Compound & Symmetry & Case & Functional & Remark & Substitutional energy [eV] \\
\hline
rock-salt magnesium selenide & Fm-3m, cubic & Sn replacing Mg, 1 in every 27 substituted & DFT-PBEsol & - & 2.03 \\
tantalum gallium antimonide (Ta6GaSb) & Pm-3, cubic & Nb replacing Ta, 1 in every 24 substituted & DFT-HSE06 & doubtful: it includes the strain energy of another functional's geometry & -0.20 \\
CdSnAsSb & Cc, monoclinic & Ag replacing Cd, 1 in every 8 substituted & DFT-PBEsol & - & 0.72 \\
1T-palladium ditelluride & - & Sb replacing Pd, 1 in every 9 substituted & DFT-r2SCAN & doubtful & 1.19 \\
Rh-Sn compound RhSn2 & Fm-3m, cubic & Bi replacing Sn, 1 in every 16 substituted & SevenNet-0 (machine-learned potential) & - & 0.47 \\
GeS2 (germanium disulfide) & I-42d, tetragonal & Si replacing Ge, 1 in every 16 substituted & SevenNet-0 (machine-learned potential) & - & -0.96 \\
Pd-Cu compound Pd2Cu13 & P-1, triclinic & Ag replacing Pd, 1 in every 4 substituted & SevenNet-l3i5 (machine-learned potential) & - & 0.70 \\
Zr-Ag compound ZrAg5 & C2/m, monoclinic & Cu replacing Ag (next to 12 Ag), 1 in every 30 substituted & DFT-r2SCAN & - & 0.43 \\
2Ha-tantalum diselenide & - & Au replacing Ta, 1 in every 8 substituted & rMS-RPBEl & doubtful: it includes the strain energy of another functional's geometry & 2.79 \\
orthorhombic SrCuO2 & - & Ca replacing Sr, 1 in every 8 substituted & DFT-PBEsol & - & -0.06 \\
rubidium nickel fluoride (Rb2NiF5) & P4/mmm, tetragonal & Cs replacing Rb, 1 in every 8 substituted & DFT-PBEsol & doubtful & 0.02 \\
In2Al2BAs5 & R3m, rhombohedral & Pb replacing In (site 2 of 2), 1 in every 8 substituted & r2SCAN+rVV10 & - & 1.49 \\